Calculations on Co₂V₃W(PO₄)₆ [P1, no. 1] with r2SCAN+U yield an electron DOS mass mde of 13 m_e, an effective density of states at the conduction band edge at room temperature of 1.2e+21 cm^-3, an energy of the next same-spin conduction band above the lowest conduction band of 0.01 eV, an energy of the opposite-spin conduction band minimum above the CBM of 0.21 eV, an effective mass of a hole (m*h) of 20 m_e and a density of states effective mass of holes of 8.4 m_e.

With r2SCAN+rVV10, we obtain for Cs₃Bi₂Cl₉ [P3̄m1, no. 164] an electron DOS mass mde of 0.75 m_e, an effective density of states at the conduction band edge at room temperature of 1.6e+19 cm^-3, a gap to the next-higher conduction band of 0.09 eV, an effective mass of a hole (m*h) of 1.4 m_e, a density of states effective mass of holes of 2.7 m_e and a Nv at room temperature of 1.1e+20 cm^-3.

Calculations on C₁₄H₁₄Cl₂CuN₂ [P1̄, no. 2] with r2SCAN+rVV10 yield an electron DOS mass mde of 15 m_e, an effective density of states at the conduction band edge at room temperature of 1.5e+21 cm^-3, an energy of the next same-spin conduction band above the lowest conduction band of 0.00 eV, an effective mass of a hole (m*h) of 4.4 m_e, a density of states effective mass of holes of 4.8 m_e and a Nv at room temperature of 2.6e+20 cm^-3.

Calculations on orthorhombic Bi₄Ti₃O₁₂ [Aea2, no. 41] with DFT-r2SCAN yield an electron DOS mass mde of 2.5 m_e, an effective density of states at the conduction band edge at room temperature of 9.7e+19 cm^-3, a gap to the next-higher conduction band of 0.00 eV, an effective mass of a hole (m*h) of 1.8 m_e, a density of states effective mass of holes of 2.1 m_e and a Nv at room temperature of 7.7e+19 cm^-3.

Calculations on CrV₂O₆ [Pc, no. 7] with r2SCAN+U yield an electron DOS mass mde of 5.9 m_e, an effective density of states at the conduction band edge at room temperature of 3.6e+20 cm^-3, an energy of the next same-spin conduction band above the lowest conduction band of 0.00 eV, an energy of the opposite-spin conduction band minimum above the CBM of 0.45 eV, an effective mass of a hole (m*h) of 6.5 m_e and a density of states effective mass of holes of 6.8 m_e.

Calculations on Li6Fe2O7 [P-1] with r2SCAN+U yield an electron DOS mass mde of 5.3 m_e, an effective density of states at the conduction band edge at room temperature of 3e+20 cm^-3, an energy of the next same-spin conduction band above the lowest conduction band of 0.20 eV, an effective mass of a hole (m*h) of 2.6 m_e, a density of states effective mass of holes of 5.4 m_e and a Nv at room temperature of 3.2e+20 cm^-3.

Calculations on LaInPO [R-3m] with DFT-r2SCAN yield an electron DOS mass mde of 4.3 m_e, an effective density of states at the conduction band edge at room temperature of 2.3e+20 cm^-3, a gap to the next-higher conduction band of 0.32 eV, an effective mass of a hole (m*h) of 1.7 m_e, a density of states effective mass of holes of 3.3 m_e and a Nv at room temperature of 1.5e+20 cm^-3.

With r2SCAN+U, we obtain for MgFeAlO₄ [P4₁22, no. 91] an electron DOS mass mde of 8.2 m_e, an effective density of states at the conduction band edge at room temperature of 5.9e+20 cm^-3, an energy of the next same-spin conduction band above the lowest conduction band of 0.08 eV, an effective mass of a hole (m*h) of 6.6 m_e, a density of states effective mass of holes of 12 m_e and a Nv at room temperature of 1.1e+21 cm^-3.